Task: estimate the PBEsol+D3(BJ) result for BaBiSbB2O7 in R3.
Answer: mh* (harmonic average over directions) 1.367 m_0

Task: estimate the rev-vdW-DF2 result for a free-standing 2D crystal of rhombohedral Bi2Te3 in R-3m (1L nanosheet).
Answer: mh* (harmonic average over directions) 0.555 m_0

Q: What does HSE06+D3 give for ZnSe in R-3m?
A: The mh* (harmonic average over directions) is 0.453 m_0.
In the lab, ZnSe (zincblende, F-43m) shows a hole mass of 0.6 m_e (300 K).

Task: estimate the r2SCAN+D3(BJ)-ATM+SOC result for CsTiSeS2 in P-1.
Answer: mh* (harmonic average over directions) 1.357 m_0

Task: estimate the DFT (r2SCAN) result for HfVSn2O8 in Immm (remark: doubtful).
Answer: mh* (harmonic average over directions) 4.111 m_0

Q: What does DFT-PBEsol give for MnZnGa4O8 in F-43m (remark: doubtful)?
A: The mh* (harmonic average over directions) is 3.552 m_0.

Q: What does TASK give for NaZnHgGaO4 in I-4?
A: The mh* (harmonic average over directions) is 0.838 m_0.

Task: estimate the DFT-PBEsol result for Sr3CaSn2O8 in Amm2 (remark: doubtful).
Answer: mh* (harmonic average over directions) 1.300 m_0

Q: What does DFT (r2SCAN) give for Cs2Hg2Br2I3Cl in Pm (remark: doubtful)?
A: The mh* (harmonic average over directions) is 1.940 m_0.

Task: estimate the r2SCAN+D3(BJ)-ATM result for a free-standing 2D crystal of ZrSe2 in R-3m (4 layers thick).
Answer: mh* (harmonic average over directions) 0.206 m_0

Task: estimate the DFT-PBEsol result for Mg2GaAl2InO8 in Cm (remark: doubtful).
Answer: mh* (harmonic average over directions) 1.948 m_0

Task: estimate the DFT-PBEsol result for CsKS in P4/nmm.
Answer: mh* (harmonic average over directions) 1.620 m_0, Voigt–Reuss–Hill shear modulus 7.64 GPa, aggregate Young's modulus Y (VRH) 20.09 GPa, elastic modulus C11 30.40 GPa and elastic modulus C12 6.47 GPa

Task: estimate the DFT-PBEsol result for ScAl5N6 in P31m (remark: doubtful).
Answer: mh* (harmonic average over directions) 1.142 m_0

Task: estimate the GLLB-SC result for SnGeSe2S2 in P1.
Answer: mh* (harmonic average over directions) 0.619 m_0

Q: What does DFT (LDA) give for ZnCd3Hg2S6 in P1?
A: The mh* (harmonic average over directions) is 0.162 m_0.

Task: estimate the HISS result for CsYMnBr6 in P312 (remark: doubtful).
Answer: mh* (harmonic average over directions) 3.487 m_0

Q: What does vdW-DF3-opt2 give for a free-standing 2D crystal of LiZnCl3 in Cmc2_1 (3 layers thick)?
A: The mh* (harmonic average over directions) is 4.378 m_0.

Q: What does MS1 give for MgPb3S2Se2 in R-3m?
A: The mh* (harmonic average over directions) is 0.204 m_0.

Task: estimate the hybrid DFT (HSE06) result for Cd3SnAt8 in Pm.
Answer: mh* (harmonic average over directions) 0.955 m_0

Q: What does DFT (r2SCAN) give for BaHfAs2O8 in C2/m (remark: doubtful)?
A: The mh* (harmonic average over directions) is 3.461 m_0.

Q: What does DFT-PBEsol give for Ba2CdSb2 in Cmc2_1?
A: The mh* (harmonic average over directions) is 0.227 m_0, the Voigt–Reuss–Hill shear modulus is 17.74 GPa, the aggregate Young's modulus Y (VRH) is 45.10 GPa, the νH is 0.271 and the longitudinal sound speed in the polycrystalline material is 3.145 km s⁻¹.

Task: estimate the vdW-DF2 result for Ba2ScBiO2Te3 in Cm (remark: doubtful).
Answer: mh* (harmonic average over directions) 0.688 m_0

Task: estimate the r2SCAN+rVV10 result for K2PbW2O8 in R-3m.
Answer: mh* (harmonic average over directions) 1.231 m_0

Q: What does DFT (r2SCAN) give for LiAl4InS4Se4 in P-42m (remark: doubtful)?
A: The mh* (harmonic average over directions) is 1.277 m_0.